Calculated properties

[r2SCAN molecular dynamics] pristine (-111) facet of m-HfO2, one impact of a neutral 25 eV Cl atom, incident along the normal, aimed at a point 0.1 Å from the highest Hf atom, on a line that passes 1.69 Å from O at the top and 0.10 Å from Hf 0.9 Å below the top, slab at 0 K, depths below the host's highest atom, negative above it (remark: one trajectory, not a mean): projectile depth after 0.8 fs = -3.51 Å, projectile depth after 6.2 fs = -2.88 Å, projectile depth after 11.5 fs = -2.25 Å, projectile depth after 16.8 fs = -1.62 Å, projectile depth after 22.3 fs = -0.99 Å, projectile depth after 28.5 fs = -0.56 Å
[r2SCAN+rVV10] bare (111) face of copper, reaction MoOF4 → MoOF3* + F*, 0.88 nm² supercell (remark: this method missed its lab check on barriers; the saddle may be that of another motion): E_TS − E_IS, with the adsorbed state as initial state (IS) = 0.70 eV, apparent barrier (transition state vs. separated reactants) = -0.59 eV
[DFT-HSE06] wurtzite AlN with In on 8.33% of the cation sites, with the dopants confined to every second basal plane, stress-free, Al44In4N48 cell (remark: the same calculation in r2SCAN+rVV10 missed its lab check): thickness coupling coefficient kt² = 6.2 %
[harmonic transition-state theory on optB88-vdW//rev-vdW-DF2] H scission step SiH2OC(CH3)(CHC(CH3)(O))* → SiHOC(CH3)(CHC(CH3)(O))* + H* on the Ni/Si termination of NiSi(111) (remark: the same calculation in rev-vdW-DF2 missed its lab check on barriers; the barrier may be too low, as DFT didn't follow the whole path): log10(k_f/s⁻¹) at 200 °C = 7.1, log10(k_f/s⁻¹) at 300 °C = 8.1, log10(k_f/s⁻¹) at 400 °C = 8.8, log10(k_rev/s⁻¹) at 300 °C, per site at unit coverages = 3.7